DFT results

Formula; Space group; System; Functional; Remark; Specific surface energy [J m-2]
Y3IrAg2; P-3m1; (10-10) surface, 12.8 Å film; vdW-DF-C09; doubtful: it includes the strain energy of another functional's geometry; 1.52
Co₈Cu; I4/mmm, no. 139; (001) surface, 5.2 Å thick layer; DFT-PBEsol; -; 2.88
CsKSiH₆; F4̄3m, no. 216; (110) surface, 8.6 Å thick layer; DFT-r2SCAN; -; 0.19
K2Na2ThO4; C2/m; (001) surface, 21.3 Å film; DFT-r2SCAN; -; 0.33
Ag₄Cu; P4/mmm, no. 123; (110) surface, 4.0 Å thick layer; DFT-r2SCAN; -; 1.08
MgZrPdZn; F4̄3m, no. 216; (110) surface, 13.7 Å thick layer; DFT-HSE06; doubtful: it includes the strain energy of another functional's geometry; 1.50
Ag₂SnSe₃; Imm2, no. 44; (010) surface, 6.3 Å thick layer; DFT-PBEsol; -; 0.23
MgPt₂In; I4/mmm, no. 139; (100) surface, 10.4 Å thick layer; HISS; doubtful: it includes the strain energy of another functional's geometry; 1.33
LaCo2Ga5; Immm; (010) surface, 17.1 Å film; HSE03; doubtful: it includes the strain energy of another functional's geometry; 1.32
In₅Sn₆; C2/m, no. 12; (110) surface, 16.2 Å thick layer; HISS; doubtful: it includes the strain energy of another functional's geometry; 0.31
pyrite-type RuS₂; -; (110) surface, 7.9 Å thick layer; MACE-MPA-0 (machine-learned potential); -; 1.72
CsNaPH; P3m1, no. 156; (112̄0) surface, 20.3 Å thick layer; HISS; doubtful: it includes the strain energy of another functional's geometry; 0.33
Sc₅PtIn₄; P4/mmm, no. 123; (101) surface, 9.6 Å thick layer; SG4; doubtful: it includes the strain energy of another functional's geometry; 1.45
MoGaO3; C2/c; (110) surface, 13.4 Å film; DFT-PBEsol; not the ground state; 0.48
ScHfNi; Pnma; (001) surface, 15.3 Å film; DFT-r2SCAN; -; 1.83
BaZnAl₂; R3̄m, no. 166; (112̄0) surface, 8.6 Å thick layer; r²SCAN+D3(BJ)-ATM; -; 0.75
Fe₅Al₄Si; P4/mmm, no. 123; (110) surface, 4.0 Å thick layer; DFT-r2SCAN; -; 1.66
Mg3Au2In; Pmc21; (110) surface, 7.9 Å film; DFT-HSE06; doubtful: it includes the strain energy of another functional's geometry; 0.97
Sn4BiTe5; I4/m; (110) surface, 14.1 Å film; DFT-HSE06; doubtful: it includes the strain energy of another functional's geometry; 0.21
CaLa2ZrO6; R-3; (11-20) surface, 8.9 Å film; DFT-HSE06; -; 0.94
SnS; P2₁2₁2₁, no. 19; (001) surface, 13.9 Å thick layer; DFT-r2SCAN; doubtful: it includes the strain energy of another functional's geometry; 0.21
Y₃Co; Pnma, no. 62; (001) surface, 9.3 Å thick layer; MACE-MPA-0 (machine-learned potential); -; 0.91
Au₅Ag₄; I4/mmm, no. 139; (100) surface, 4.3 Å thick layer; DFT-PBEsol; -; 1.30
La₂Sb; Pnma, no. 62; (001) surface, 15.7 Å thick layer; HSE12; doubtful: it includes the strain energy of another functional's geometry; 0.84
Sc₆TeO₁₂; R3̄, no. 148; (112̄0) surface, 9.2 Å thick layer; DFT-PBEsol; -; 1.33
Zr2PbC; P63/mmc; (11-20) surface, 6.7 Å film; vdW-DF; doubtful: it includes the strain energy of another functional's geometry; 1.76
ScPd4Au; Cmmm; (100) surface, 6.0 Å film; PET-OMAD-S (machine-learned potential); -; 1.70
CaZnSn; F4̄3m, no. 216; (110) surface, 7.0 Å thick layer; r²SCAN+D3(BJ)-ATM; -; 0.99
TaCoNiSi3; R3m; (11-20) surface, 3.9 Å film; DFT-HSE06; doubtful: it includes the strain energy of another functional's geometry; 2.10
BaRu₂Ge₂; Fddd, no. 70; (010) surface, 7.9 Å thick layer; PET-OMat-S (machine-learned potential); -; 1.26
Sr2Cu; C2/m; (010) surface, 8.6 Å film; DFT-r2SCAN; -; 0.58
ScZrS; P4/nmm, no. 129; (100) surface, 9.0 Å thick layer; MACE-MPA-0 (machine-learned potential); -; 1.19